First-principles data

Calculations on the removal of one surface atom as TiF4(g) on initially bare rutile TiO2(110), after replacing 2.6 O per nm² by 2 F each (1.15 nm² cell) with rev-vdW-DF2//r2SCAN+rVV10 (remark: not checked against measurements; an upper bound; sensitive to the slab's thickness) yield a removal energy of the most easily removed site found, with surface species providing any ligands of 4.14 eV.